Simulation summary

YScInGaN4 (Pm) by PBEsol0 (remark: doubtful: it includes the strain energy of another functional's geometry) → enthalpy of mixing ΔH_mix from the Amm2 end members Sc2InGaN4 and Y2InGaN4 13.72 meV atom⁻¹